[r²SCAN] Mo in Im-3m, ordered alloy with Pb substituting for 1 of 16 Mo atoms, uncharged Mo15Pb ordered cell, symmetry Pm-3m, pulled along [100] under uniaxial stress: length of the most stretched Mo–Mo bond at 12.5% tensile strain = 3.779 angstrom, length of the most stretched Mo–Mo bond at 15% tensile strain = 3.891 angstrom, length of the most stretched Mo–Mo bond at 17.5% tensile strain = 3.997 angstrom